Simulation summary

Compound & Case & Method & Remark & ¹⁷O C_Q [MHz] & Asymmetry parameter η of the electric field gradient tensor \\
\hline
a-GaZnO (Ga:Zn = 2:1) & O atom (bonded to 2 Ga and 2 Zn; 3.68 Å from the defect) at an O vacancy holding two H (charge 0; as two H on metals; the missing O was bonded to 2 Ga and 2 Zn; nearest metals Ga at 2.2 Å, Ga at 2.4 Å, Zn at 2.5 Å, Zn at 2.6 Å and Ga at 3.6 Å) & r2SCAN meta-GGA & such values missed their lab check; a learned potential made the glass & -2.27 & 0.53 \\